Simulation summary

At the r²SCAN level, Mg4Pt2Cu in R-3m (remark: metallic, and in good metals electrons carry most of the heat) shows a B/G ratio of 3.05, a longitudinal sound velocity of 4.13 km/s, a speed of sound (transverse waves) of 1.97 km/s, an average elastic wave velocity v_m of 2.22 km/s, a Debye characteristic temperature of 255 K and a minimal lattice thermal conductivity (k_min) of 0.67 W/mK.
At the r²SCAN level, Zn2PtNi2 in C2/m shows an EFG V_zz (Ni) of -1.16 ×10²¹ V/m², a Ni quadrupolar asymmetry parameter η_Q of 0.71, an unsigned quadrupole coupling constant (QCC) of Ni of 4.55 MHz, a highest nuclear quadrupole resonance frequency of nickel of 2.46 MHz, an EFG V_zz (Zn) of 2.72 ×10²¹ V/m² and a Zn quadrupolar asymmetry parameter η_Q of 0.26.
At the r²SCAN level, PrPtSb in P63mc shows a shortest Pt–Sb bond length of 2.65 Å and a shortest Pr–Pt bond length of 3.19 Å.
At the HSE level, CoYNaCl6 in P-31c shows a computed energy band gap of 4.54 eV.